Computed values

amorphous In-Ga-Zn oxide (In:Ga:Zn = 3:1:1), Zn atom (neighbours O at 1.94, 2.01 and 2.05 Å; H at 1.64 Å; nearest metal In at 3.10 Å; 1.64 Å from the defect) at an O vacancy holding one H (charge -1; as H on metal; the missing O was bonded to 2 In and 2 Zn; nearest metals Ga at 1.6 Å, In at 1.6 Å, Zn at 2.1 Å, Ga at 3.2 Å and Zn at 3.4 Å) by r2SCAN ΔSCF (remark: not checked against measurements; a learned potential made the glass; it may ionize in a larger cell; metals trap two of the electrons, and in HSE06 such forms are almost never as stable as charge +1; without the cell's charged background, about 0.2 eV higher per unit of positive charge) => Zn 2p core-level shift (CLS) from the mean Zn binding energy in the pristine film -0.19 eV
the reactant complex of the gas-phase protolysis NbCl5 + (CH3)3CNH2 → Nb((CH3)3CNH)Cl4 + HCl, singlet by r2SCAN-D4//ωB97X-D3(BJ) (remark: not checked against measurements) => H − H(separated reactants) at 298 K -109.3 kJ/mol
bare W(110) surface, reaction [C5H14NSi]* + Mo(NMe2)4 → NMe2* + [C5H14NSi]Mo(NMe2)3* (Mo(NMe2)4 = tetrakis(dimethylamido)molybdenum) at a full inhibitor layer of (dimethylamino)trimethylsilane (bound by SiMe3(NMe2) → SiC5H14N* + ½ H2; 2.0 per nm²), 1.48 nm² cell by r2SCAN+rVV10 => Bader partial charge on the reacting W atom in the transition-state structure 0.27 e, Bader partial charge on the reacting Mo atom in the transition-state structure 1.76 e
Mo(110) with 3.6×10¹⁴ F/cm² on its terrace, etch step *MoF + *F → MoF2(g) (the Mo is an adatom, and takes F from the terrace), 1.12 nm² cell by r2SCAN+rVV10 (remark: the open-shell product is less sure) => ZPE(separated products) − ZPE(reactants) -0.05 eV
pristine Ru(0001), ordered monolayer of the carboxylic acid C12H24O3 (R-COOH → RCOO* + ½ H2, R = 11-hydroxyundecyl), 4.54 molecules per nm², 2 per cell by rev-vdW-DF2 => gauche defect count of the molecular tails 0 per cell, average number of bonds formed with the substrate 2 per molecule, average adsorbate–substrate bond length d(O–Ru) 2.10 angstrom
In<sub>2</sub>O<sub>3</sub> glass, reaction In-O + H2O → In-OH + H-O of one molecule with one In-O bond, at one 2.02 Å bond picked for a low transition state, with the attacked In bonded to 6 O, and the leaving O to 3 In at angles of 98° and 138° to the bond by r2SCAN+rVV10 (remark: this method missed its lab check on reaction energies; a learned potential made the glass; other bonds change too; the search is unsure in glasses with a metal; the attacked bond doesn't fully break) => change in Gibbs free energy on reaction at 1 bar per gaseous species and 25 °C -0.15 eV, change in Gibbs free energy on reaction at 1 bar per gaseous species and 400 °C 0.54 eV, change in Gibbs free energy on reaction at 1 bar per gaseous species and 900 °C 1.42 eV
the reaction AlClI3* → AlI3* + Cl* on Al/Co-terminated CoAl(110) by harmonic transition-state theory on r2SCAN+rVV10//rev-vdW-DF2 (remark: the same calculation in rev-vdW-DF2 missed its lab check on barriers; a lower path, on which other bonds change too, may exist; the saddle is mainly another motion than the bond's breaking; the slab's lower magnetic state isn't used) => lg(k<sub>fwd</sub>/s⁻¹) at 200 °C 5.4, lg(k<sub>fwd</sub>/s⁻¹) at 300 °C 6.6, lg(k<sub>fwd</sub>/s⁻¹) at 400 °C 7.4
tetragonal (P42/nmc) ZrO2 with Nb on 3.12% of the cation sites and N on 1.56% of the anion sites, stress-free, one quasi-random Zr31NbO63N cell by r2SCAN+rVV10 => ECN(Nb) 4.4, d<sub>mean</sub>(Nb), bond length 1.952 angstrom, ECN(Zr) 6.7, d<sub>mean</sub>(Zr), bond length 2.155 angstrom, ECN(O) 3.3, d<sub>mean</sub>(O), bond length 2.151 angstrom